Computed values

| formula | symmetry | theory | ΔEf [eV atom⁻¹] |
|---|---|---|---|
| ZnInSbTe | R-3m | r²SCAN+rVV10 | -0.21 |